Within r2SCAN, Fe5B3 (No. 140) (remark: without LO-TO splitting) is found to have a top optical phonon of 716 cm-1.
Within r2SCAN, Ag3ZnF6 (No. 14) (remark: without LO-TO splitting) is found to have a top optical phonon of 437 cm-1.
Sc2O2Te (No. 139) was studied in r2SCAN (remark: without LO-TO splitting), where its top optical phonon equals 561 cm-1.
Within r2SCAN+rVV10, Ba2TiSe4 (No. 139) (remark: has imaginary modes; without LO-TO splitting) is found to have a top optical phonon of 217 cm-1.
Ba3Zn6Si4TeO20 (No. 12) was studied in r2SCAN (remark: without LO-TO splitting), where its top optical phonon equals 1010 cm-1.
Cu2FeInS4 (No. 121) was studied in r2SCAN (remark: without LO-TO splitting), where its top optical phonon equals 348 cm-1.
SrBiCuS3 (No. 63) was studied in r2SCAN (remark: without LO-TO splitting), where its top optical phonon equals 272 cm-1.
Y3PN5 (No. 140) was studied in r2SCAN (remark: has imaginary modes; without LO-TO splitting), where its top optical phonon equals 963 cm-1.